Calculated properties

| Crystal | Space group | Theory | Shear elastic modulus [GPa] | Young's modulus [GPa] |
|---|---|---|---|---|
| ZrNbMn2FeSi | No. 36 | DFT (r2SCAN) | 99 | 244 |
| LiSm2Ni2 | No. 127 | DFT (PBEsol) | 24 | 64 |
| HfTa2Co2CuInSn2 | No. 44 | DFT (r2SCAN) | 85 | 215 |
| Mg10Cd4SnTe16 | Imm2 | r²SCAN+rVV10 | 13 | 34 |
| ordered Ba0.5Ca0.5Te | No. 164 | r²SCAN+rVV10 | 22 | 54 |
| Cu2NiSi | No. 164 | DFT (r2SCAN) | 55 | 147 |
| TiTa2Bi | No. 129 | DFT (r2SCAN) | 24 | 63 |
| Sc3AsS3 | No. 221 | r²SCAN+rVV10 | 62 | 151 |
| La5Ni2Si3 | No. 176 | DFT (r2SCAN) | 22 | 60 |
| TiSn2O6 | No. 136 | DFT (r2SCAN) | 104 | 270 |
| SrPb2S3 | No. 71 | r²SCAN+rVV10 | 32 | 80 |
| alpha-titanium(II) oxide | No. 12 | DFT (r2SCAN) | 122 | 307 |
| LuHf2Pt3Sn2Bi | Imm2 | DFT (r2SCAN) | 63 | 163 |
| Au2MoO4 | P4/nbm | DFT (r2SCAN) | 23 | 63 |
| Y2Zr4C3N3 | No. 164 | DFT (r2SCAN) | 161 | 385 |
| LiCaLaWO6 | No. 7 | DFT (r2SCAN) | 53 | 135 |